Simulation summary

PbHfF6 in Cmme was studied in r2SCAN shifted to the HSE06 gap, where its long-wavelength refractive index equals 1.68, its ε∞ equals 2.82, its index of refraction n for 589 nm light equals 1.70, its optical birefringence (λ → ∞) equals 0.011, its double refraction for 589 nm light equals 0.011 and its Abbe number equals 55.

C22H18 in P-1 was studied in r2SCAN+rVV10 shifted to the HSE06 gap, where its long-wavelength refractive index equals 1.80, its ε∞ equals 3.23, its index of refraction n for 589 nm light equals 1.83, its optical birefringence (λ → ∞) equals 0.209, its double refraction for 589 nm light equals 0.245 and its Abbe number equals 30.

FrRbI2 in R-3m was studied in r2SCAN+rVV10 shifted to the HSE06 gap, where its long-wavelength refractive index equals 1.71, its ε∞ equals 2.94, its index of refraction n for 589 nm light equals 1.75, its optical birefringence (λ → ∞) equals 0.005, its double refraction for 589 nm light equals 0.006 and its Abbe number equals 27.

ordered Ba0.5Ca0.5Te in C2/m was studied in r2SCAN+rVV10 shifted to the HSE06 gap, where its long-wavelength refractive index equals 2.39, its ε∞ equals 5.73, its index of refraction n for 589 nm light equals 2.60, its optical birefringence (λ → ∞) equals 0.012, its double refraction for 589 nm light equals 0.025 and its optical absorption edge at 1 μm⁻¹ (direct transitions only) equals 2.76 eV.